Within HISS, Hf on In's site next to a vacancy of Ga in InGaZnO4 (P2/m) (with its cations ordered, on the In site with 6 O neighbours at a mean 2.19 Å, net spin 2 μB at charge 0 and 1 μB at charge -1) (remark: one charge is never the lowest (negative U); from an extrapolated curve; such barriers missed their lab check, and real ones can be far lower) is found to have a classical hole trapping barrier from configuration-coordinate potential energy curves, defect charge -1 before capture of 0.08 eV.

Within HSE, substitutional Tc in Si-I (M_tot = 1 μ_B at q = 0, M_tot = 0 μ_B at q = -1) (remark: such barriers missed their lab check, and real ones can be far lower) is found to have a height of the crossing point above the initial-state minimum in the configuration coordinate diagram, electron capture at q = 0 of 1.28 eV, an electron capture barrier from Marcus theory (initial charge state 0) of 1.34 eV and a non-radiative hole-capture barrier by Marcus theory, starting from charge state -1 of 0.61 eV.

Within DD-r2SCAN, a Si–vacancy defect pair (Si_Hf–V_O) in ordered Hf0.5Zr0.5O2 (No. 7) (O site, CN = 2 Hf + 1 Zr, ⟨d⟩ = 2.11 Å, M = 1 μB (q = +1) and 0 μB (q = 0), metastable geometry for q = +1) (remark: it has rearranged away from the named sites; one charge is never the lowest (negative U); such barriers missed their lab check, and real ones can be far lower) is found to have a height of the crossing point above the initial-state minimum in the configuration coordinate diagram, electron capture at q = +1 of 0.53 eV and an electron capture barrier from Marcus theory (initial charge state +1) of 0.45 eV.

A Mn–Sn defect pair (Mn_Ga–Sn_Ga) in wurtzite GaN (M_tot = 3 μ_B at q = +2, M_tot = 4 μ_B at q = +1) was studied in HISS (remark: the pair isn't bound at some charges; such barriers missed their lab check, and real ones can be far lower), where its classical hole trapping barrier from configuration-coordinate potential energy curves, defect charge +1 before capture equals 0.01 eV and its non-radiative hole-capture barrier by Marcus theory, starting from charge state +1 equals 0.02 eV.

Ni substituting for La in A-type La2O3 (M_tot = 6 μ_B at q = +3, M_tot = 5 μ_B at q = +2) was studied in DD-r2SCAN (remark: the same atoms are lower as another defect; the spin is unsure; the host also self-traps holes; such barriers missed their lab check, and real ones can be far lower), where its classical hole trapping barrier from configuration-coordinate potential energy curves, defect charge +2 before capture equals 0.00 eV and its non-radiative hole-capture barrier by Marcus theory, starting from charge state +2 equals 0.00 eV.

Within r²SCAN, Rh substituting for Ti in rutile TiO2 (M_tot = 1 μ_B at q = 0, M_tot = 0 μ_B at q = -1) (remark: depends on the cell's size; the host also self-traps holes; from an extrapolated curve; such barriers missed their lab check, and real ones can be far lower) is found to have a classical hole trapping barrier from configuration-coordinate potential energy curves, defect charge -1 before capture of 0.01 eV.

A C–Ge defect pair (C_Si–Ge_Si) in beta-Si3N4 (No. 176) (overall spin moment 0 μB when the defect charge is 0, 1 μB when it is -1, metastable arrangement when it is 0) was studied in r²SCAN (remark: such barriers missed their lab check, and real ones can be far lower), where its classical hole trapping barrier from configuration-coordinate potential energy curves, defect charge -1 before capture equals 2.44 eV.

Within DD-r2SCAN, Ag substituting for In in bixbyite In2O3 (In sublattice position coordinated by 6 O atoms, mean separation 2.19 Å, total spin magnetization 0 μB (charge state 0), 1 μB (charge state -1)) (remark: the host also self-traps holes; such barriers missed their lab check, and real ones can be far lower) is found to have a classical hole trapping barrier from configuration-coordinate potential energy curves, defect charge -1 before capture of 0.54 eV and a non-radiative hole-capture barrier by Marcus theory, starting from charge state -1 of 0.32 eV.

C at an interstitial site in m-ZrO2 (overall spin moment 1 μB when the defect charge is -3, 0 μB when it is -4, metastable arrangement when it is -4) was studied in r²SCAN (remark: one charge is never the lowest (negative U); the same atoms are lower as another defect; the host also self-traps holes; from an extrapolated curve; such barriers missed their lab check, and real ones can be far lower), where its classical hole trapping barrier from configuration-coordinate potential energy curves, defect charge -4 before capture equals 1.53 eV.

Within r²SCAN, B substituting for C in 3C-SiC (M_tot = 1 μ_B at q = 0, M_tot = 0 μ_B at q = -1) (remark: such barriers missed their lab check, and real ones can be far lower) is found to have a height of the crossing point above the initial-state minimum in the configuration coordinate diagram, electron capture at q = 0 of 0.52 eV.

Within HSE, Ni on Y's site in cubic Y2O3 (Ia-3) (on the Y site with 6 O neighbours at a mean 2.28 Å, net spin 1 μB at charge -2 and 0 μB at charge -3, in a metastable form at charge -3) (remark: it has rearranged away from the named sites; a lower electronic state was found; one charge would lose its carrier to a band; one vibration describes it poorly; such barriers missed their lab check, and real ones can be far lower) is found to have a height of the crossing point above the initial-state minimum in the configuration coordinate diagram, electron capture at q = -2 of 0.45 eV and an electron capture barrier from Marcus theory (initial charge state -2) of 0.39 eV.

Within r²SCAN, P substituting for O in monoclinic Ga2O3 (O sublattice position coordinated by 4 Ga atoms, mean separation 2.01 Å, total spin magnetization 0 μB (charge state +5), 1 μB (charge state +4)) (remark: it has rearranged away from the named sites; the same atoms are lower as another defect; one charge is never the lowest (negative U); an unsure charge correction; from an extrapolated curve; such barriers missed their lab check, and real ones can be far lower) is found to have a height of the crossing point above the initial-state minimum in the configuration coordinate diagram, electron capture at q = +5 of 0.06 eV and an electron capture barrier from Marcus theory (initial charge state +5) of 0.07 eV.

Within HISS, a N–vacancy defect pair (N_O–V_O) in alpha-Al2O3 (No. 167) (M_tot = 1 μ_B at q = 0, M_tot = 0 μ_B at q = -1) (remark: from an extrapolated curve; such barriers missed their lab check, and real ones can be far lower) is found to have a classical hole trapping barrier from configuration-coordinate potential energy curves, defect charge -1 before capture of 2.33 eV.

Os substituting for Ga in cubic GaAs (M_tot = 0 μ_B at q = +1, M_tot = 1 μ_B at q = 0) was studied in r²SCAN (remark: from an extrapolated curve; such barriers missed their lab check, and real ones can be far lower), where its height of the crossing point above the initial-state minimum in the configuration coordinate diagram, electron capture at q = +1 equals 0.10 eV.

Within r²SCAN, C substituting for O in ferroelectric orthorhombic HfO2 (3-coordinate O site, mean O–Hf bond length 2.10 Å, spin-only moments 1 μB (charge +1) and 0 μB (charge 0), charge +1 in a higher-lying local minimum) (remark: from an extrapolated curve; such barriers missed their lab check, and real ones can be far lower) is found to have a classical hole trapping barrier from configuration-coordinate potential energy curves, defect charge 0 before capture of 0.32 eV.

A vacancy–vacancy defect pair (V_O–V_O) in alpha-quartz SiO2 (No. 154) (overall spin moment 0 μB when the defect charge is 0, 1 μB when it is -1, metastable arrangement when it is 0) was studied in DD-r2SCAN (remark: such barriers missed their lab check, and real ones can be far lower), where its height of the crossing point above the initial-state minimum in the configuration coordinate diagram, electron capture at q = 0 equals 0.04 eV and its electron capture barrier from Marcus theory (initial charge state 0) equals 0.04 eV.

O at an interstitial site in wurtzite AlN (overall spin moment 1 μB when the defect charge is -1, 0 μB when it is -2, metastable arrangement when it is -1) was studied in r²SCAN (remark: one charge is never the lowest (negative U); from an extrapolated curve; such barriers missed their lab check, and real ones can be far lower), where its classical hole trapping barrier from configuration-coordinate potential energy curves, defect charge -2 before capture equals 0.86 eV.

Within DD-r2SCAN, N on B's site in BN (F-43m) (net spin 0 μB at charge 0 and 1 μB at charge -1) (remark: a lower electronic state was found; from an extrapolated curve; such barriers missed their lab check, and real ones can be far lower) is found to have a height of the crossing point above the initial-state minimum in the configuration coordinate diagram, electron capture at q = 0 of 0.14 eV, an electron capture barrier from Marcus theory (initial charge state 0) of 0.06 eV and a non-radiative hole-capture barrier by Marcus theory, starting from charge state -1 of 0.79 eV.